Computed values

According to r2SCAN with HSE06 band edges, Sb_{Ge} in clinopyroxene magnesium metagermanate (space group C2/c, No. 15) has a charge-state transition level (0/-) referenced to the VBM of 3.57 eV and a charge-state transition level (0/-) under the CBM of 1.02 eV.

At the DFT-HSE06 level, V_{O} in Mg2Ti3O8 (space group P63mc, No. 186) (site 6c at 0.16 0.84 0.27) (remark: further charges may be stable) shows a charge-state transition level (2+/+) referenced to the VBM of 3.61 eV and a charge-state transition level (2+/+) under the CBM of 0.78 eV.

According to DFT-r2SCAN, C on Al's site next to Zn on Al's site in α-Al2O3 (space group R-3c) (remark: C_Al–Zn_Al(-3) has rearranged away from the named sites; the host may rearrange around C_Al–Zn_Al(-3); C_Al–Zn_Al(-6) has rearranged away from the named sites; the host may rearrange around C_Al–Zn_Al(-6); C_Al–Zn_Al(-6) may not be converged) has a charge-state transition level (3-/6-) referenced to the VBM of 5.98 eV.

At the DFT-HSE06 level, P_{Si} in beta-yttrium pyrosilicate shows a charge-state transition level (+/-) referenced to the VBM of 5.39 eV and a charge-state transition level (+/-) under the CBM of 1.21 eV.

At the r2SCAN with HSE06 band edges level, Ga_{Ca} in CaGa2S4 (calcium thiogallate) (space group Fddd, No. 70) (site 8a at 0.12 0.12 0.12) shows a charge-state transition level (+/0) referenced to the VBM of 1.37 eV, a charge-state transition level (+/0) under the CBM of 2.58 eV, a charge-state transition level (0/-) referenced to the VBM of 1.56 eV and a charge-state transition level (0/-) under the CBM of 2.39 eV.

At the DFT-HSE06 level, V_{Se} in GaPSeS3 (space group P1, No. 1) shows a charge-state transition level (2+/+) referenced to the VBM of 0.59 eV, a charge-state transition level (2+/+) under the CBM of 2.54 eV, a charge-state transition level (+/0) referenced to the VBM of 0.89 eV, a charge-state transition level (+/0) under the CBM of 2.25 eV, a charge-state transition level (0/-) referenced to the VBM of 2.15 eV and a charge-state transition level (0/-) under the CBM of 0.99 eV.

According to r2SCAN with HSE06 band edges, Na_{Sr} in celestite (strontium sulfate) has a charge-state transition level (0/-) referenced to the VBM of 0.14 eV and a charge-state transition level (0/-) under the CBM of 7.95 eV.

At the DFT-HSE06 level, In_{Cd} in Cd4TeSe3 (space group Pmm2, No. 25) (site 1a at 0 0 0) shows a charge-state transition level (+/0) referenced to the VBM of 1.27 eV and a charge-state transition level (+/0) under the CBM of 0.01 eV.

At the DFT-HSE06 level, interstitial H in GaAlSb2 (space group R3m) shows a charge-state transition level (+/-) referenced to the VBM of 0.54 eV and a charge-state transition level (+/-) under the CBM of 0.51 eV.

At the r2SCAN with HSE06 band edges level, In on La's site in orthorhombic LaInO3 (space group Pnma) shows a charge-state transition level (+/0) referenced to the VBM of 0.47 eV, a charge-state transition level (+/0) under the CBM of 3.83 eV, a charge-state transition level (0/2-) referenced to the VBM of 3.52 eV and a charge-state transition level (0/2-) under the CBM of 0.78 eV.

At the r2SCAN with HSE06 band edges level, V_{Y} in Y3AlO6 (space group Cmc21, No. 36) (site 8b at 0.19 0.39 0.04) shows a charge-state transition level (-/2-) referenced to the VBM of 1.89 eV, a charge-state transition level (-/2-) under the CBM of 4.18 eV, a charge-state transition level (2-/3-) referenced to the VBM of 1.91 eV and a charge-state transition level (2-/3-) under the CBM of 4.17 eV.

According to DFT-HSE06, Se_{As} in SbAs3Se6 (space group P21/m, No. 11) (site 2e at 0.36 0.25 0.95) (remark: further charges may be stable) has a charge-state transition level (+/-) referenced to the VBM of 0.80 eV and a charge-state transition level (+/-) under the CBM of 0.15 eV.